First-principles data

[r2SCAN+rVV10] MnHfSe₃ in Ama2: distance between the nearest hafnium and selenium atoms = 2.50 Å, distance between the nearest manganese and selenium atoms = 2.54 Å
[DFT-r2SCAN] V₄ZnC₂Sb in P6̄m2: plasma energy = 2.18 eV, Fermi-surface rms average of vF = 2.24 ×10⁵ m/s, λ × ρ0 = 25.7 ×10⁻¹⁶ Ω m², lowest plasma frequency ωp = 1.67 eV, largest principal plasma frequency = 2.40 eV, product of bulk resistivity and mean free path (ρ0λ) along the optimal axis = 21.8 ×10⁻¹⁶ Ω m²
[DFT-r2SCAN] Zr₂NiIr in P2₁/m: Zr-4d N(EF) per eV per Zr atom = 0.90, Ni-3d N(EF) per eV per Ni atom = 0.34, Ir-5d N(EF) per eV per Ir atom = 0.23
[r2SCAN+rVV10] Ba₆AsTe₂Br₃ in C2/m: electron occupation of the 5p subshell per barium atom = 5.9, DOS-weighted average of E − EF over occupied Ba 5p states = -14.93 eV, electron occupation of the 4s subshell per arsenic atom = 1.8, DOS-weighted average of E − EF over occupied As 4s states = -10.17 eV, electron occupation of the 4p subshell per arsenic atom = 5.0, DOS-weighted average of E − EF over occupied As 4p states = -2.26 eV
[DFT-r2SCAN] Mg2Ir2Si in Immm: interband imaginary permittivity ε″ at 0.5 eV = 41, interband imaginary permittivity ε″ at 0.75 eV = 25, interband imaginary permittivity ε″ at 1 eV = 13, interband imaginary permittivity ε″ at 1.25 eV = 8.6, interband imaginary permittivity ε″ at 1.5 eV = 12, interband imaginary permittivity ε″ at 2 eV = 9.3
[DFT-r2SCAN] HfCoAs₂ in P4/nmm: distance between the nearest cobalt and arsenic atoms = 2.34 Å, nearest-neighbour As–As distance = 2.72 Å, distance between the nearest hafnium and arsenic atoms = 2.85 Å
[DFT-r2SCAN] EuMgRh in P6̄2m: DOS at EF = 1.09 per eV per atom
[DFT-r2SCAN] MgZnO₂ in Pna2₁: effective electron mass in the c direction = 0.32 m0, effective electron mass in the b direction = 0.32 m0, electron effective mass me* along the a direction = 0.32 m0
[DFT-HSE06] Ni₃BrCl₇ in Cm: calculated VBM–CBM gap = 0.27 eV
[DFT-r2SCAN] Cs₅Rb₂Au₅ in C2/m: zz component of the Rb electric-field-gradient tensor in its principal axis system = -1.42 ×10²¹ V/m², Rb quadrupolar asymmetry parameter ηQ = 0.96, magnitude of e²qQ/h at the Rb site = 4.60 MHz, highest pure quadrupole resonance frequency of rubidium = 2.62 MHz
[DFT-r2SCAN] Cu4GaGe in Cmcm: electron occupation of the 4s subshell per germanium atom = 1.6, DOS-weighted average of E − EF over occupied Ge 4s states = -8.97 eV, electron occupation of the 4p subshell per germanium atom = 3.3, DOS-weighted average of E − EF over occupied Ge 4p states = -4.11 eV
[r2SCAN+rVV10] Ba₃BiP in Pnma: bulk modulus B = 29 GPa